DFT results

| crystal | space group | case | functional | remark | formation energy [eV] |
|---|---|---|---|---|---|
| BrLi<sub>10</sub>N<sub>3</sub> | P-6m2 | neutral vacancy on the lithium sublattice (12-fold site), 28-atom cell, chemical potentials of the pure elements | MS2 | - | 2.46 |
| K2NbCl6 | P-3m1 | neutral H interstitial, 27-atom cell, from the pure elements | r²SCAN+D3(BJ) | - | 0.43 |
| Ca<sub>2</sub>Cu<sub>4</sub>Ge<sub>3</sub>Pt | P-4m2 | neutral platinum antisite on the germanium site (4-fold site), 30-atom cell, chemical potentials of the pure elements | r²SCAN+SOC | - | -0.35 |
| Pd<sub>2</sub>SrZn | C2/m | neutral interstitial zinc, 36-atom cell, chemical potentials of the pure elements | r2SCAN | - | 2.16 |
| Na2HgSe2 | I4/mmm | neutral Hg-on-Se antisite, 25-atom cell, from the pure elements | TM | doubtful: it includes the strain energy of another functional's geometry | 1.78 |
| CdHgTe<sub>4</sub>Zn<sub>2</sub> | Amm2 | neutral cadmium antisite on the mercury site, 32-atom cell, chemical potentials of the pure elements | PET-MAD-S 1.6 (machine-learned potential) | - | -0.73 |
| BBa<sub>2</sub>Ge<sub>2</sub>Ir<sub>2</sub> | C2/m | neutral vacancy on the boron sublattice, 28-atom cell, chemical potentials of the pure elements | HSE06 | doubtful: it includes the strain energy of another functional's geometry | 1.53 |
| As<sub>2</sub>In<sub>7</sub>P<sub>2</sub>Sb<sub>3</sub> | I-4m2 | neutral vacancy on the antimony sublattice (site 2 of 2), 28-atom cell, chemical potentials of the pure elements | TM | doubtful: it includes the strain energy of another functional's geometry | 2.20 |
| CuAuRh2Mg4 | R-3m | neutral Au vacancy, 32-atom cell, from the pure elements | PET-OMat-S (machine-learned potential) | - | 1.46 |
| Mo<sub>5</sub>TaW | I4mm | neutral vacancy on the molybdenum sublattice (site 5 of 5), 35-atom cell, chemical potentials of the pure elements | r²SCAN+SOC | doubtful: it includes the strain energy of another functional's geometry | 3.74 |
| MnNiZn6 | P4/mmm | neutral Zn vacancy (site 1 of 2), 32-atom cell, from the pure elements | SevenNet-0 (machine-learned potential) | - | 0.63 |
| Pd7Au6Sn3 | P4/mmm | neutral Sn vacancy (next to 4 Au and 8 Pd), 32-atom cell, from the pure elements | HSE06 | doubtful: it includes the strain energy of another functional's geometry | 2.13 |
| As<sub>3</sub>SiTi<sub>2</sub> | P-4m2 | neutral arsenic antisite on the silicon site, 48-atom cell, chemical potentials of the pure elements | r²SCAN+SOC | doubtful: it includes the strain energy of another functional's geometry | 0.30 |
| AuNb<sub>2</sub>Pt<sub>9</sub> | P4/mmm | neutral vacancy on the platinum sublattice (site 1 of 4), 24-atom cell, chemical potentials of the pure elements | r2SCAN | - | 1.11 |
| La2PTe | R3m | neutral Te-on-P antisite, 28-atom cell, from the pure elements | TM | doubtful: it includes the strain energy of another functional's geometry | 0.05 |
| BrCl<sub>2</sub>IMn<sub>2</sub> | Cm | neutral vacancy on the chlorine sublattice (site 1 of 2), 24-atom cell, chemical potentials of the pure elements | r2SCAN | doubtful: it includes the strain energy of another functional's geometry | 4.23 |
| GaNiPt<sub>2</sub> | P4/mmm | neutral platinum antisite on the gallium site, 32-atom cell, chemical potentials of the pure elements | r²SCAN+rVV10 | - | 1.41 |
| Ga<sub>2</sub>MgO<sub>6</sub>Sn | P-3m1 | neutral magnesium antisite on the gallium site, 40-atom cell, chemical potentials of the pure elements | HSE06 | doubtful: it includes the strain energy of another functional's geometry | 1.00 |
| In7P5As2 | P1 | neutral P vacancy (site 1 of 5), 28-atom cell, from the pure elements | PBEsol | - | 2.40 |
| Al<sub>5</sub>HfNi | P4/mmm | neutral hydrogen interstitial defect, 28-atom cell, chemical potentials of the pure elements | PET-OMat-S (machine-learned potential) | - | 0.29 |
| CaScPt2Al | I-4m2 | neutral Ca-on-Sc antisite, 45-atom cell, from the pure elements | HSE06 | doubtful: it includes the strain energy of another functional's geometry | 1.54 |
| HfMo<sub>2</sub>N<sub>3</sub> | P6<sub>3</sub>22 | neutral hafnium antisite on the molybdenum site (site 2 of 2), 36-atom cell, chemical potentials of the pure elements | PBEsol | - | -1.64 |
| GaNi<sub>2</sub>V | P6<sub>3</sub>/mmc | neutral vacancy on the nickel sublattice, 32-atom cell, chemical potentials of the pure elements | PBEsol | - | 1.62 |
| SrBeAsH | P4/nmm | neutral H interstitial, 32-atom cell, from the pure elements | PET-OMat-S (machine-learned potential) | - | 1.23 |